Calculated properties

According to rev-vdW-DF2, H occupying an interstitial site under the (131) surface of TiSi2 in the C54 structure with mixed Si/Ti termination (axes a < b < c, the most weakly bound atom of an adsorbed layer of 9.5 H atoms/nm² (7 per cell), with the others left on the surface, most stable site up to 2.15 Å deep) (remark: this method missed its lab check on pure metals) has an energy relative to H on the surface of 0.68 eV.